Computed values

compound & symmetry & functional & result \\
\hline
cubic antiperovskite Sr$_3$SnO & - & SevenNet-l3i5 (machine-learned potential) & shear modulus (Hill average) 19.41 GPa; Young's modulus (Hill average) 49.31 GPa; elastic constant C11 61.40 GPa; elastic constant C12 22.93 GPa; elastic constant C44 19.53 GPa; Poisson's ratio (Hill average) 0.270 \\
KMgSbCl$_6$ & P312, trigonal & PET-OMAD-S+D3(BJ) (machine-learned potential) & shear modulus (Hill average) 7.06 GPa; Young's modulus (Hill average) 19.01 GPa; elastic constant C11 40.18 GPa; elastic constant C12 25.91 GPa; elastic constant C13 14.83 GPa; elastic constant C33 18.64 GPa \\
Zr$_6$C$_3$N & C2, monoclinic & PET-OMat-S (machine-learned potential) & shear modulus (Hill average) 107.3 GPa; Young's modulus (Hill average) 262.2 GPa; highest zone-centre vibration of the computed cell 565.5 cm⁻¹; energy of mixing from Zr3N2 and Zr3C2 in the Immm structure -16.61 meV/atom; Poisson's ratio (Hill average) 0.222; longitudinal speed of sound in a polycrystal 6.840 km/s \\
Al$_2$S$_3$ & R-3c, rhombohedral & HSE & shear modulus (Hill average) 59.35 GPa; Young's modulus (Hill average) 150.9 GPa; elastic constant C11 196.4 GPa; elastic constant C12 76.38 GPa; elastic constant C13 61.06 GPa; elastic constant C33 201.1 GPa \\
Ca3Mg4Y2 & P-3m1 & PET-OMAD-S (machine-learned potential) & shear modulus (Hill average) 15.34 GPa; Young's modulus (Hill average) 39.21 GPa; elastic constant C11 61.03 GPa; elastic constant C12 18.42 GPa; elastic constant C13 11.38 GPa; elastic constant C33 61.42 GPa \\
La$_4$Si$_3$ & I-43d, cubic & PET-MAD-S 1.6 (machine-learned potential) & shear modulus (Hill average) 29.05 GPa; Young's modulus (Hill average) 75.08 GPa; elastic constant C11 105.0 GPa; elastic constant C12 37.94 GPa; elastic constant C44 26.39 GPa; Poisson's ratio (Hill average) 0.292 \\
tetragonal Ba$_2$YTaO$_6$ & - & GGA-PBEsol & shear modulus (Hill average) 64.88 GPa; Young's modulus (Hill average) 169.6 GPa; elastic constant C11 237.5 GPa; elastic constant C12 95.78 GPa; elastic constant C13 87.05 GPa; elastic constant C33 307.6 GPa \\
CdHg$_3$Se$_2$S$_2$ & Cmm2, orthorhombic & Stillinger-Weber (force field) & shear modulus (Hill average) 24.56 GPa; Young's modulus (Hill average) 64.68 GPa; highest zone-centre vibration of the computed cell 346.5 cm⁻¹; energy of mixing from CdHg3Se4 and CdHg3S4 in the P-43m structure 3.939 meV/atom; Poisson's ratio (Hill average) 0.317; longitudinal speed of sound in a polycrystal 3.532 km/s \\
Cs2PdH4 & I4/mmm & AM05 & shear modulus (Hill average) 4.81 GPa; Young's modulus (Hill average) 12.58 GPa; elastic constant C11 15.10 GPa; elastic constant C12 8.20 GPa; elastic constant C13 7.39 GPa; elastic constant C33 22.79 GPa \\
Fe2Co3Pd2 & C2/m & PET-OMat-S (machine-learned potential) & shear modulus (Hill average) 45.11 GPa; Young's modulus (Hill average) 123.2 GPa; highest zone-centre vibration of the computed cell 236.0 cm⁻¹; Poisson's ratio (Hill average) 0.366; longitudinal speed of sound in a polycrystal 4.742 km/s; transverse speed of sound in a polycrystal 2.181 km/s \\
Ba$_2$Ge$_2$As$_3$P & C2, monoclinic & MACE-MPA-0 (machine-learned potential) & shear modulus (Hill average) 14.14 GPa; Young's modulus (Hill average) 38.17 GPa; highest zone-centre vibration of the computed cell 327.4 cm⁻¹; energy of mixing from BaGeP2 and BaGeAs2 in the I-42d structure 6.828 meV/atom; Poisson's ratio (Hill average) 0.350; longitudinal speed of sound in a polycrystal 3.519 km/s \\
Ti$_6$GaC & R-3, rhombohedral & PET-OMat-S (machine-learned potential) & shear modulus (Hill average) 48.47 GPa; Young's modulus (Hill average) 128.0 GPa; elastic constant C11 181.6 GPa; elastic constant C12 74.91 GPa; elastic constant C13 89.04 GPa; elastic constant C33 201.4 GPa \\